{"formula": "OsTlH2Br8", "sg": "C2/m, no. 12", "xc": "r2SCAN+rVV10", "volume [A^3/atom]": 27.9}
{"formula": "HfMg2O4", "sg": "C2/m, no. 12", "xc": "r2SCAN meta-GGA", "Hf quadrupolar coupling constant C_Q (absolute value) [MHz]": 2643, "highest NQR transition frequency for Hf [MHz]": 547}
{"formula": "CrAl2Li2SbO8", "sg": "Cm, no. 8", "xc": "r2SCAN+U", "volume [A^3/atom]": 9.6}
{"formula": "AlTl2RbF6", "sg": "R-3m, no. 166", "xc": "r2SCAN meta-GGA", "energy spacing of the two uppermost valence bands [eV]": 0.02}
{"formula": "ZrWRh6", "sg": "P4/mmm", "xc": "r2SCAN meta-GGA", "G-modulus [GPa]": 153, "E [GPa]": 386, "Poisson's ratio (μ)": 0.26, "density [g/cm3]": 12.7, "bulk modulus of elasticity [GPa]": 266, "A_U": 0.30}
{"formula": "SnIn7Mg4", "sg": "P-1, no. 2", "xc": "r2SCAN meta-GGA", "G-modulus [GPa]": 11.6, "E [GPa]": 32.1, "Poisson's ratio (μ)": 0.38, "density [g/cm3]": 5.86, "bulk modulus of elasticity [GPa]": 45.7, "A_U": 0.17}
{"formula": "Np3PdCs2O12", "sg": "R-3m, no. 166", "xc": "r2SCAN+U", "magnetic moment [μ_B/atom]": 0.06}
{"formula": "NaIn2PuBr6", "sg": "R3", "xc": "r2SCAN+rVV10", "Pu-site μ_spin magnitude (incl. SOC) [μB]": 4.62, "net spin moment with SOC [μB per formula unit]": 4.86}
{"formula": "orthorhombic perovskite CoTbO3", "xc": "r2SCAN+U", "energy spacing of the two uppermost valence bands [eV]": 0.00}
{"formula": "PdY5Se4", "sg": "C2/m, no. 12", "xc": "r2SCAN meta-GGA", "remark": "metallic, and in good metals electrons carry most of the heat", "ratio of bulk modulus to shear modulus": 1.83, "longitudinal sound velocity [km s⁻¹]": 4.64, "transverse wave speed c_T [km s⁻¹]": 2.61, "mean sound speed [km s⁻¹]": 2.90, "Θ_D [K]": 299, "κ_L,min [W/mK]": 0.66}
{"formula": "Co10MnB3", "sg": "Fm-3m, no. 225", "xc": "r2SCAN + SOC", "manganese orbital moment m_orb for S ∥ a [μB]": 0.013}
{"formula": "Sn4Au2Pt", "sg": "C2/m, no. 12", "xc": "r2SCAN meta-GGA", "interband contribution to ε_2 at 0.5 eV": 61, "interband contribution to ε_2 at 0.75 eV": 61, "interband contribution to ε_2 at 1 eV": 45, "interband contribution to ε_2 at 1.25 eV": 38, "interband contribution to ε_2 at 1.5 eV": 31, "interband contribution to ε_2 at 2 eV": 26}